{"formula": "ThNi2Al3", "sg": "P6/mmm", "xc": "r2SCAN meta-GGA", "ΔE_f [eV per atom]": -0.67}
{"formula": "Mn2HfZrO6", "sg": "R3", "xc": "r2SCAN meta-GGA", "ΔE_f [eV per atom]": -2.99}
{"formula": "orthorhombic YPt4Al", "sg": "Pmma", "xc": "r2SCAN meta-GGA", "ΔE_f [eV per atom]": -1.09}
{"formula": "orthorhombic ZrPtAl", "sg": "Pnma", "xc": "r2SCAN meta-GGA", "ΔE_f [eV per atom]": -1.13}
{"formula": "monoclinic Y2TaReN6", "sg": "Pc", "xc": "r2SCAN meta-GGA", "ΔE_f [eV per atom]": -1.18}
{"formula": "KBa2Nb3O10", "sg": "Amm2", "xc": "r2SCAN meta-GGA", "ΔE_f [eV per atom]": -3.02}
{"formula": "orthorhombic CoCrN2", "sg": "Pna2_1", "xc": "r2SCAN meta-GGA", "ΔE_f [eV per atom]": -0.29}
{"formula": "orthorhombic Sr2C6(CO3)F2", "sg": "Amm2", "xc": "r2SCAN+rVV10", "ΔE_f [eV per atom]": -1.71}